Computed values

Cu2Mn2PAs in P4mm by PET-OMat-S (machine-learned potential) → polycrystalline shear modulus in the Voigt-Reuss-Hill approximation 39.66 GPa, modulus of elasticity (Hill average) 104.9 GPa, elastic stiffness coefficient c11 149.9 GPa, elastic stiffness coefficient c12 53.73 GPa, elastic stiffness coefficient c13 73.28 GPa, elastic stiffness coefficient c33 201.4 GPa
SnSi4C5 in R3m by PET-OMAD-S+D3(BJ) (machine-learned potential) → lowest zone-center optical phonon frequency (negative if imaginary) 97.38 cm^-1
Ti2Mo2CN3 in P3m1 by optB88-vdW (remark: doubtful: it includes the strain energy of another functional's geometry) → heat of formation -1.06 eV atom⁻¹
NiLiP in Pnma by PET-OMat-S (machine-learned potential) → polycrystalline shear modulus in the Voigt-Reuss-Hill approximation 54.53 GPa, modulus of elasticity (Hill average) 139.3 GPa, Poisson's ratio (Voigt–Reuss–Hill average) 0.277, vL (polycrystal) 6.411 km/s, polycrystalline shear wave velocity 3.561 km/s, Debye temperature (elastic) 509.6 K
SnGe in Imm2, +1.2% biaxial strain in the (100) plane by GFN1-xTB (tight binding) → strain energy Es 1.372 meV atom⁻¹, mean in-plane stress (negative in compression) 0.762 GPa
W3TaO8 in Pmmm, -0.75% biaxial strain in the (100) plane by PBE → V/N 11.3 Å3/atom
Mn5S4Se in Cm by PBEsol → calculated Eg 0.00 eV
BeTeO4 in I-4, +3.6% shear strain between [100] and [001] by PBEsol → lowest zone-center optical phonon frequency (negative if imaginary) 150.1 cm^-1, one-third of the trace of the high-frequency dielectric tensor 3.130, mean long-wavelength refractive index 1.769